The reaction La(NH3)2* + 3 Cl* → La vacancy + LaCl3(NH3)2(g) at a top La atom (originally bonded to 8 Cl) on LaCl3 (10-10) surface (1.96 nm² cell) was studied in r2SCAN+rVV10 (remark: not checked against measurements; a state may be metastable), where its E_des of the etch product equals 4.47 eV.

Within rev-vdW-DF2//r2SCAN+rVV10, the reaction ZrI3* + F* → Zr vacancy + ZrFI3(g) at a top Zr atom (originally bonded to already come out onto the surface, 6.4 Å from its site, and has 6 F) on fluorinated (-111) surface of monoclinic ZrO2 with 18.0 F atoms per nm² (in a rebuilt form of the surface, 1.33 nm² cell) (remark: not checked against measurements; the surface has many rebuilt forms, and lower ones may exist; the surface is metastable, as it has a lower form) is found to have an E_des of the etch product of 1.88 eV.

Within RPBE//r2SCAN+rVV10, the reaction SnH2* + 2 F* → Sn vacancy + SnH2F2(g) at a top Sn atom (originally bonded to 5 O and 1 F) on rutile-structured SnO2(110) after surface fluorination to 9.3 F/nm² (1.29 nm² cell) (remark: not checked against measurements; a state may be metastable; sensitive to the slab's thickness) is found to have an E_des of the etch product of 0.83 eV.

The reaction TiCl4* → Ti vacancy + TiCl4(g) at a top Ti atom (originally bonded to 4 O and 2 F) on anatase TiO2(101) after fluorination to 10.3 F nm⁻² (1.16 nm² cell) was studied in r2SCAN+rVV10 (remark: not checked against measurements; a state may be metastable), where its E_des of the etch product equals 2.04 eV.